Calculations on the reaction O-HfCl3* + H2 → O-HfHCl2* + HCl (co-reactant's ligand exchange; following O-H* + HfCl4 → O-HfCl3* + HCl; the grafted Hf is bonded to one O and one OH of the surface) on hydroxylated α-cristobalite SiO$_2$(101) with 4.9 single silanols per nm² (slab model with a 1.63 nm² lateral cell) with r2SCAN+rVV10 yield a Bader charge on the reacting Hf atom in the transition state of 2.51 e and a Bader charge on the reacting Cl atom in the transition state of -0.50 e.
Calculations on an O atom (neighbours Zn at 1.93 Å (which has 4 O), Zn at 1.93 Å (4 O), Ga at 1.97 Å (5 O), In at 2.34 Å (6 O); 2.74 Å from the defect) at interstitial H (charge 0; as H on metal; nearest metals Zn at 1.8 Å, Zn at 2.3 Å, In at 3.2 Å, Ga at 3.2 Å and In at 3.3 Å) in amorphous form of InGaZnO$_4$ with r²SCAN (remark: a learned potential made the glass; the structure isn't a minimum in HSE06; this form is never the stable one in HSE06) yield a ¹⁷O isotropic hfcc of -14.3 MHz, a ¹⁷O hyperfine coupling A$_{xx}$ (smallest-magnitude principal value) of -5.7 MHz, an oxygen-17 principal hyperfine parameter A of intermediate magnitude of -5.8 MHz and a largest-magnitude ¹⁷O A-tensor principal component of -31.4 MHz.